BaBiCoO4 [P-1]
functional: r²SCAN+U
shear modulus of elasticity: 16.2 GPa
E-modulus: 41.2 GPa
Poisson's ratio: 0.27
ρ_calc: 6.04 g/cm^3
bulk modulus B: 22.8 GPa
A^U: 4.0

BaMnN3 [Cmcm]
functional: r2SCAN
net magnetic moment μ: 0.00 μ_B/atom